{"compound": "CsLuCuSe3", "space_group": "P21/m", "method": "r²SCAN+rVV10", "resistivity times mean free path along worst axis [×10⁻¹⁶ Ω m²]": 203}
{"compound": "FeRh2Ir8", "space_group": "#12", "method": "DFT-r2SCAN", "resistivity times mean free path along worst axis [×10⁻¹⁶ Ω m²]": 14.2}
{"compound": "LaCu2Zn", "space_group": "#160", "method": "DFT-r2SCAN", "resistivity times mean free path along worst axis [×10⁻¹⁶ Ω m²]": 15.1}
{"compound": "La2RhAuZn", "space_group": "#11", "method": "DFT-r2SCAN", "resistivity times mean free path along worst axis [×10⁻¹⁶ Ω m²]": 34.2}